DFT results

Q: What does PBEsol+U give for LiNbO3-type zinc tin trioxide [R3c, rhombohedral]?
A: The volume is 11.3 A^3/atom.

Task: estimate the r2SCAN meta-GGA result for Li3H3P2 [Pm, monoclinic].
Answer: density 1.225 g/cm³, average distance from each atom to its closest neighbor 1.779 Å, lattice constant a 4.637 Å, b lattice parameter 4.325 Å, lattice parameter c 5.800 Å and conventional unit-cell parameter β 90.74 °

Q: What does r2SCAN meta-GGA give for InHgKBr6 [P312, trigonal]?
A: The enthalpy of formation is -1.20 eV per atom.

Task: estimate the PBEsol+SOC result for Zn2AgTi [Fm-3m, cubic].
Answer: enthalpy of formation -0.11 eV per atom

Task: estimate the r2SCAN meta-GGA result for Sr4P2HBr [R-3m, rhombohedral].
Answer: lowest Γ-point phonon frequency excluding acoustic modes (imaginary reported as negative) 41.15 cm⁻¹, mean electronic dielectric constant ε∞ 5.184 and isotropically averaged refractive index n(λ → ∞) 2.277

Q: What does HSE06 hybrid DFT give for CdAuAgGeTe4 [I-4, tetragonal]?
A: The enthalpy of formation is -0.24 eV per atom.

Q: What does vdW-DF give for Zn3CuBa [I4mm, tetragonal] (cell parameters taken from BaPtZn3)?
A: The near-Fermi-level density of states (DOS, window half-width ≈ 0.2 eV) is 0.603 states/eV per atom.

Task: estimate the HSEsol+SOC result for Ga2InBAs2P2 [Cm, monoclinic].
Answer: computed bandgap 1.01 eV

Task: estimate the DFT (PBEsol) result for SnRh2Cr [I4/mmm, tetragonal].
Answer: volume 14.7 A^3/atom

Task: estimate the r2SCAN meta-GGA result for Be4Pb2S3Se3 [P3m1, trigonal].
Answer: volume 21.2 A^3/atom

Q: What does DFT (PBEsol) give for TaSc2LiO6 [R3, rhombohedral]?
A: The static εr is 19.8.

Q: What does LDA (VWN) give for Sn3Ge2C [I-4m2, tetragonal] (uniaxially strained by +2% along [001])?
A: The near-Fermi-level density of states (DOS, window half-width ≈ 0.2 eV) is 0.172 states/eV per atom.

Task: estimate the DFT (PBEsol) result for GaPdBa2 [R3m, rhombohedral].
Answer: C13 6.87 GPa, C33 16.28 GPa, C44 3.53 GPa, Hill-averaged Poisson ratio 0.367, vL (polycrystal) 2.158 km s⁻¹ and speed of sound (shear waves, polycrystal) 0.989 km s⁻¹

Q: What does HSE06 hybrid DFT give for lutetium orthotantalate [Cmc21, orthorhombic]?
A: The computed bandgap is 5.18 eV.

Q: What does r2SCAN-L give for AuMoTi2 [Fm-3m, cubic]?
A: The enthalpy of formation is -0.24 eV per atom.

Task: estimate the vdW-DF3-opt2 result for Hg3Sb2AsP3 [Cm, monoclinic].
Answer: near-Fermi-level density of states (DOS, window half-width ≈ 0.4 eV) 0.109 states/eV per atom

Task: estimate the r2SCAN meta-GGA result for HfCu2P2 [P-3m1, trigonal] (pressure: 2 GPa).
Answer: volume 15.0 A^3/atom

Q: What does HSE06 hybrid DFT give for Pt3YP [P4mm, tetragonal] ((001)-plane biaxial strain: -3%, cell clamped out of plane) (remark: without LO-TO splitting)?
A: The highest phonon wavenumber at q = 0 (without LO–TO splitting) is 493 cm⁻¹.

Task: estimate the MS2 result for SnCsSbBr6 [P312, trigonal].
Answer: computed smallest direct gap 2.721 eV

Task: estimate the SOGGA result for Sn2Cd2PAs3 [C2, monoclinic].
Answer: lowest Γ-point phonon frequency excluding acoustic modes (imaginary reported as negative) 41.05 cm⁻¹

Task: estimate the DFT (PBEsol) result for Cu2Mo [I4/mmm, tetragonal] (cell parameters taken from NbCu2).
Answer: ab-plane ρ × λ 5.904 10⁻¹⁶ Ω m² and ρλ along the c-axis 12.44 10⁻¹⁶ Ω m²

Q: What does rSCAN give for ZnPtBa [P-6m2, hexagonal]?
A: The near-Fermi-level density of states (DOS, window half-width ≈ 0.2 eV) is 0.350 states/eV per atom and the mean Fermi speed is 5.779 10⁵ m/s.

Q: What does r2SCAN meta-GGA give for nickel mononitride [F-43m, cubic] (remark: without LO-TO splitting)?
A: The highest phonon wavenumber at q = 0 (without LO–TO splitting) is 548 cm⁻¹.

Task: estimate the SevenNet-l3i5 (machine-learned potential) result for InPdSr [P-6m2, hexagonal] (remark: doubtful: it relaxed to a cell whose proportions differ from the given one's by over 8%).
Answer: C44 17.58 GPa and Hill-averaged Poisson ratio 0.349

Q: What does r2SCAN meta-GGA give for Mn3Ge [I4/mmm, tetragonal] (under biaxial strain of +1% in the (100) plane) (remark: not the ground state)?
A: The volume is 13.3 A^3/atom.

Task: estimate the HSE06 hybrid DFT result for Al2Au3Ca [P6/mmm, hexagonal].
Answer: computed bandgap 0.00 eV

Q: What does SCAN give for Ca3BaSi8 [R32, rhombohedral] (remark: doubtful: it includes the strain energy of another functional's geometry)?
A: The mixing enthalpy with respect to P4332 BaSi2 and P4332 CaSi2 is 11.81 meV/atom.

Task: estimate the DFT (PBEsol) result for GaInMg4Sb2N8 [Pm, monoclinic] (remark: without LO-TO splitting).
Answer: highest phonon wavenumber at q = 0 (without LO–TO splitting) 704 cm⁻¹

Q: What does r2SCAN meta-GGA give for CdZn3O4 [Pm-3m, cubic] (remark: doubtful: the cell and its end members may not have kept one structure)?
A: The mixing enthalpy with respect to Fm-3m ZnO and Fm-3m CdO is 100.5 meV/atom.

Q: What does r2SCAN+SOC give for CdGaZn2Li [I-4m2, tetragonal]?
A: The near-Fermi-level density of states (DOS, window half-width ≈ 0.2 eV) is 0.401 states/eV per atom.

Task: estimate the DFT-LDA result for WZrSi [Fmmm, orthorhombic].
Answer: near-Fermi-level density of states (DOS, window half-width ≈ 0.2 eV) 0.697 states/eV per atom

Q: What does r2SCAN meta-GGA give for AuLaAs [P63/mmc, hexagonal] (cell parameters taken from LaPdAs) (remark: without LO-TO splitting)?
A: The highest phonon wavenumber at q = 0 (without LO–TO splitting) is 198 cm⁻¹.